Calculated properties

* orthorhombic HfPtS2Se2 [#44], (110) facet, d_slab = 5.3 Å: GGA-PBE VBM depth below vacuum 5.54 eV
* trigonal WMoS3Se [#156], Mo_W[0] defect, 24-atom supercell, referenced to the pure elements: SevenNet-0+D3(BJ) (machine-learned potential) defect formation enthalpy ΔH_f -0.12 eV